Computed values

Calculations on Fe2GeNi3O8 (P63mc) with r²SCAN yield a largest spin moment on one atom of 3.950 μB.
With GGA-PBE, we obtain for CIn2O (Imma) an energy relative to the R-3m order of -12.12 meV/atom.
Calculations on F4O2V3 (Pmn21) with GGA-PBE yield a largest spin moment on one atom of 2.220 μB.
Calculations on Pb5Se3Te2 (C2/m) (-2.4% biaxial strain in the (0001) plane) with r²SCAN0 yield a calculated band gap of 1.2 eV.